Simulation summary

formula  space group  case  theory  elastic constant C13 [GPa]  elastic constant C33 [GPa]  elastic constant C44 [GPa]  Poisson's ratio (Hill average)  longitudinal speed of sound in a polycrystal [km/s]  transverse speed of sound in a polycrystal [km/s]
ZnCrHf2  P4/mmm  on the lattice of Ti2CrZn  DFT (PBEsol)  206.7  283.2  74.42  0.367  4.989  2.289